GGA-PBEsol run on Co₇V in P6̄m2, hexagonal (remark: doubtful) finished: cell volume per atom = 10.5 Å³/atom
G0W0+BSE run on BaO₈Sr₃ in Fmmm, orthorhombic, -2% uniaxial strain along [001] finished: binding energy E_bind of the lowest momentum-direct exciton = 1.938 eV, index of refraction at 589 nm (excitons included) = 1.719